Calculated properties

Task: estimate the HSE06 result for Ag1 In1 Te3 Zn1 (space group Cm).
Answer: lattice thermal conductivity along the most conductive direction at room temperature from the Boltzmann transport equation with HSE06 3.28 W m⁻¹ K⁻¹ and κL enhancement of the isotopically pure crystal over natural abundance at room temperature in HSE06 0.63 %

Q: What does HSE06 give for Cd1 Se1 (space group P6₃mc)?
A: The lattice thermal conductivity along the most conductive direction at room temperature from the Boltzmann transport equation with HSE06 is 7.56 W m⁻¹ K⁻¹.

Q: What does HSE06 give for Al1 Cd1 Cu1 Te3 (space group C222) (temperature: 300)?
A: The lattice thermal conductivity along the most conductive direction at room temperature from the Boltzmann transport equation with HSE06 is 4.74 W m⁻¹ K⁻¹, the directionally averaged lattice thermal conductivity κL of the isotopically pure crystal at room temperature from the HSE06 phonon BTE is 4.46 W m⁻¹ K⁻¹, the τ_4ph⁻¹/τ_tot⁻¹ for heat-carrying phonons at room temperature (HSE06, Boltzmann equation) is 16.0 %, the MFP below which phonons contribute 50% of κ_lat at room temperature (HSE06, BTE) is 136.0 nm, the lattice thermal conductivity along the a axis at room temperature from the Boltzmann transport equation with HSE06 is 3.82 W m⁻¹ K⁻¹ and the HSE06 phonon thermal conductivity in the b direction at room temperature from Boltzmann transport theory is 4.74 W m⁻¹ K⁻¹.

Task: estimate the HSE06 result for WTe3O12 (space group P-1).
Answer: lattice thermal conductivity along the most conductive direction at room temperature from the Boltzmann transport equation with HSE06 34.87 W m⁻¹ K⁻¹

Task: estimate the HSE06 result for M-YTaO₄.
Answer: lattice thermal conductivity along the most conductive direction at room temperature from the Boltzmann transport equation with HSE06 6.46 W m⁻¹ K⁻¹

Task: estimate the HSE06 result for O5 Pr2 Ti1 (space group Pnma).
Answer: lattice thermal conductivity along the most conductive direction at room temperature from the Boltzmann transport equation with HSE06 7.47 W m⁻¹ K⁻¹

Q: What does HSE06 give for Ga4GeSb2Te (space group I-42m)?
A: The lattice thermal conductivity along the most conductive direction at room temperature from the Boltzmann transport equation with HSE06 is 13.48 W m⁻¹ K⁻¹ and the κL enhancement of the isotopically pure crystal over natural abundance at room temperature in HSE06 is 2.19 %.

Task: estimate the HSE06 result for LiGeBO4 (space group I-4).
Answer: lattice thermal conductivity along the most conductive direction at room temperature from the Boltzmann transport equation with HSE06 20.36 W m⁻¹ K⁻¹